{"compound": "hexagonal Pt3In2", "space_group": "P63/mmc, no. 194", "method": "r2SCAN+rVV10", "mass per unit volume [g/cc]": 14.56, "decomposition energy ΔE_d (compound minus competing phases) [meV/atom]": -25, "atomization energy per atom [eV atom⁻¹]": 5.30, "electronic DOS g(E_F) [per eV per atom]": 0.14}